First-principles data

* V₂NiCu (P4/mmm), (110) surface, slab thickness = 7.0 Å: DFT (PBEsol) E_vac − EF 4.34 eV
* Ni₆Ag₂SnPb₁₁ (Pm): SevenNet-0 (machine-learned potential) volume per atom 23.2 Å3/atom
* rhombohedral bismuth ferrite, Sr-for-Bi substitution, sublattice concentration 1/8: r²SCAN+rVV10 (remark: doubtful: it includes the strain energy of another functional's geometry) substitutional energy -3.54 eV
* ScGaAl₂N₄ (Cmmm), Si-for-Ga substitution, sublattice concentration 1/4: RS-DDH (remark: doubtful) total magnetic moment per cell 0.250 μ_B, largest atomic spin magnetic moment 0.093 μ_B
* Nb₅Mo₃ (P4/mmm), (110) surface, slab thickness = 6.8 Å: r²SCAN+D3(BJ)-ATM (remark: doubtful) electronic density of states near the Fermi level (within about 0.2 eV) 0.959 states/eV per atom
* SrRuOsO₆ (P312), (112̄0) surface, slab thickness = 7.9 Å: mBEEF (remark: doubtful: the gap is so narrow that the bands may be crossed or inverted) calculated band gap 0.04 eV
* MoTlOCl₄ (C2), freestanding sheet, thickness of 2 layers: hybrid DFT (HSE06) largest atomic spin magnetic moment 0.867 μ_B
* ZrSeTe (P6₃mc), freestanding sheet, 1 ML: DFT (LDA) (remark: doubtful) E_vac − EF 5.16 eV
* CuAu-ordered copper indium sulfide (P4̄m2), Sb-for-In substitution, sublattice concentration 1/8: hybrid DFT (HSE06) (remark: doubtful: it includes the strain energy of another functional's geometry) substitutional energy 2.37 eV
* A15 Ti₃Pt, Ta-for-Ti substitution, sublattice concentration 1/24: optB88-vdW (remark: doubtful: it includes the strain energy of another functional's geometry) substitutional energy 0.20 eV
* Rh₂ZnB (Cmcm), (110) surface, slab thickness = 8.4 Å: hybrid DFT (HSE06) electronic density of states near the Fermi level (within about 0.2 eV) 0.266 states/eV per atom
* FeNiB₂ (P2₁/m), (010) surface, slab thickness = 7.5 Å: DFT (r2SCAN) electronic density of states near the Fermi level (within about 0.2 eV) 0.461 states/eV per atom, DOS spin polarization near EF -5.26 %, largest atomic spin magnetic moment 2.153 μ_B
* SrNiCuZn (R3m), Pt-for-Ni substitution, sublattice concentration 1/8: DFT (PBEsol) substitutional energy -1.15 eV
* V8Zn (I4/mmm), Cr substituting for V (next to 12 V and 2 Zn), 1 in 24: DFT (LDA) (remark: doubtful: it includes the strain energy of another functional's geometry) substitutional energy 0.07 eV
* RbLiPdF₆ (P312), (112̄0) surface, slab thickness = 7.9 Å: r²SCAN+D3(BJ)-ATM surface energy per unit area 0.98 J m-2
* MgNiZn₁₁ (P1̄), Co-for-Zn substitution (next to 10 Zn), sublattice concentration 1/22: hybrid DFT (HSE06) electronic density of states near the Fermi level (within about 0.4 eV) 0.235 states/eV per atom